With r2SCAN, we obtain for Hf substituting for Sc in ScInAl2O6 (R3) (1 in 4) (remark: doubtful: it includes the strain energy of another functional's geometry) a substitutional energy of 2.07 eV.
With PBE+D3(BJ), we obtain for Sb substituting for Se (site 2 of 3) in Ga4Se3S (P3m1) (1 in 12) a substitutional energy of 2.14 eV.
Calculations on Na replacing Ag (3-fold site) in Ag5Pb2O6 (P-31m) (substitution level 1/10) with PBE (remark: doubtful: it includes the strain energy of another functional's geometry) yield a substitutional energy of -2.38 eV.
With PBEsol, we obtain for Hf replacing Zr in Zr2CN (R-3m) (substitution level 1/14) a substitutional energy of -0.14 eV.
With PBE, we obtain for Ga replacing Cd (site 1 of 2) in MgCdZn2O4 (Pm) (substitution level 1/4) (remark: doubtful: it includes the strain energy of another functional's geometry) a substitutional energy of -1.54 eV.
With SCAN, we obtain for Mo replacing vanadium in VCoSb (F-43m) (substitution level 1/8) (remark: doubtful: it includes the strain energy of another functional's geometry) a substitutional energy of 1.01 eV.
Calculations on S replacing B in YB2C2 (P4/mbm) (substitution level 1/16) with PET-OMat-S (machine-learned potential) yield a substitutional energy of 4.27 eV.
Calculations on Bi replacing Sb in BaPtSb (P-6m2) (substitution level 1/8) with rSCAN (remark: doubtful: it includes the strain energy of another functional's geometry) yield a substitutional energy of 0.66 eV.
With PBEsol, we obtain for Se replacing C in Ti2CN (P4/mmm) (substitution level 1/8) a substitutional energy of 2.82 eV.
With PBE, we obtain for Sc replacing Sn in HfSnSi2O8 (I-4m2) (substitution level 1/4) (remark: doubtful) a substitutional energy of -3.88 eV.
Calculations on Zn substituting for Hg in CdHgTe2 (P3m1) (1 in 9) with PBEsol yield a substitutional energy of -0.44 eV.
With MACE-MPA-0+D3(BJ) (machine-learned potential), we obtain for Pb substituting for Sb (next to 3 Se and 3 Te) in Sb4SeTe5 (C2/m) (1 in 12) a substitutional energy of -0.34 eV.
With r²SCAN+rVV10, we obtain for I substituting for Te in Hf2ZrSe5Te (P3m1) (1 in 4) (remark: doubtful: it includes the strain energy of another functional's geometry) a substitutional energy of -0.35 eV.
Calculations on Cd replacing In (site 1 of 5) in In5AlSb6 (P1) (substitution level 1/10) with PBE yield a substitutional energy of 0.44 eV.
With PBEsol+D3(BJ), we obtain for Au replacing Ag in rock salt silver(I) chloride (substitution level 1/16) (remark: doubtful: it includes the strain energy of another functional's geometry) a substitutional energy of 1.49 eV.
Calculations on Al replacing Si (site 4 of 7) in Ge5Si7 (P3m1) (substitution level 1/21) with PBE yield a substitutional energy of 0.46 eV.
Calculations on In replacing Ge in GeSi11 (P3m1) (substitution level 1/4) with MACE-MPA-0 (machine-learned potential) yield a substitutional energy of 1.16 eV.
With PBE, we obtain for Al replacing Ti in TiSnSe4 (P-3m1) (+1% biaxial strain in the (0001) plane, 1/4 doping) (remark: doubtful: it includes the strain energy of another functional's geometry) a substitutional energy of 1.74 eV.
Calculations on Ga substituting for Ge (site 4 of 4) in Ge4Si (C2/m) (1 in 24) with PBE (remark: doubtful) yield a substitutional energy of 0.07 eV.
Calculations on Sn replacing Nb in tetragonal lanthanum niobate (substitution level 1/4) with LAK (remark: doubtful: it includes the strain energy of another functional's geometry) yield a substitutional energy of 6.32 eV.
With MS2, we obtain for As substituting for S (site 1 of 3) in CdBe3S3Se (P3m1) (1 in 12) (remark: doubtful: it includes the strain energy of another functional's geometry) a substitutional energy of 2.34 eV.
With PBE+D3, we obtain for B replacing Ge in rutile germanium oxide (P4_2/mnm) (substitution level 1/8) (remark: doubtful: it includes the strain energy of another functional's geometry) a substitutional energy of 1.86 eV.
With PBE+D3(BJ), we obtain for Ge replacing As in Al2PAs (P-4m2) (substitution level 1/8) (remark: doubtful: it includes the strain energy of another functional's geometry) a substitutional energy of 1.98 eV.
Calculations on S replacing N (next to 2 Ge and 1 Si) in Ge3Si3N8 (R3) (substitution level 1/16) with SevenNet-0 (machine-learned potential) yield a substitutional energy of 2.15 eV.